| Formula | Symmetry | System | Method | DOS near EF (about ±0.4 eV) [states/eV per atom] |
|---|---|---|---|---|
| Ge2InSbTe5 | P3m1 | B substituting for Ge (site 1 of 2), 1 in 8 | rVV10 | 0.333 |
| Al4C5Zr2 | R-3m, #166 | - | DFT-r2SCAN | 0.127 |
| AgAl2Cu | Pmm2, #25 | point defect In_Ag, 25% In doping | DFT-PBE | 0.330 |
| CoNiSi4 | R-3m, #166 | - | DFT-r2SCAN | 0.162 |